compound & case & theory & shortest adsorbate-surface Rh-Rh bond length [Å] & d$_{min}$(Cl–Rh), adsorbate Cl to surface Rh [Å] & d(Rh–Cl) in the adsorbate [Å] & length of the longest Rh-P bond within the adsorbed species [Å] & d(F–P) in the adsorbate [Å] \\
\hline
RhCl(PF3)2 adsorbed on Rh(111) precovered with 5.1 O per nm² & 1.57 nm² cell & rev-vdW-DF2 & 2.59 & 2.37 & 2.51 & 2.20 & 1.57 \\